DFT results

- Mo4W3Nb2 [P-3m1], (0001) slab, 16.6 Å film: HISS+SOC work function φ 4.21 eV